crystal	space group	method	density of states N(E) averaged over approximately EF ± 0.2 eV [states/eV per atom]	Voigt–Reuss–Hill shear modulus [GPa]	E_VRH [GPa]	elastic constant C11 [GPa]	elastic constant C12 [GPa]	elastic constant C13 [GPa]
Sc5Co4Sn	P4/mmm	DFT-PBEsol	0.519	52.15	135.2	206.3	51.69	73.61